First-principles data

- BeSi<sub>3</sub>As<sub>2</sub> in P-4m2, interstitial hydrogen atom: the study of a defect (r2SCAN, against HSE06's band edges) defect's formation energy in mid-gap, under the growth that favours it 1.91 eV
- Ba3Ge4 in P-4m2: r2SCAN+rVV10 mean surface energy of the equilibrium shape 0.46 J/m², share of the equilibrium shape on its main form of face 52 %, flatness of the equilibrium shape 1.62, elongation of the equilibrium shape 1, sphericity of the equilibrium shape 0.86, formation energy of a 5 nm particle -0.503 eV per atom